Within PBEsol on HSE06 geometries, substitutional indium on the tin site in cassiterite (tin dioxide) (charge 0, spin 1/2, about Cs symmetry, nucleus: Sn with 6 O at 1.99 to 2.15 Å, 2.15 Å from the atom with the most spin) (remark: the isotropic part lacks core polarization) is found to have an a_iso(¹¹⁹Sn) of 123 MHz and an anisotropic ¹¹⁹Sn hyperfine coupling constant b (A∥ = a + 2b) of 2.54 MHz.